Computed values

r2SCAN meta-GGA gives AlCa (Cmcm) an average Bader volume per Ca atom of 16.3 Å3 and an average Bader volume per Al atom of 35.2 Å3.
r²SCAN+U gives La4CuMn3O12 (P-1) an average Bader volume per La atom of 17.4 Å3, an average Bader volume per Cu atom of 8.5 Å3, an average Bader volume per Mn atom of 7.1 Å3 and an average Bader volume per O atom of 11.7 Å3.